Crystal  System  Method  Remark  Interlayer spacing between the facing atomic planes [Å]
bilayer of H-WSTe (Te-W-S from the bottom) on WSe2 in AbA BcB stacking  site order bottom to top, uppercase = anion, coherently strained layers  rev-vdW-DF2  not checked against measurements; sensitive to the choice of valence shells  3.414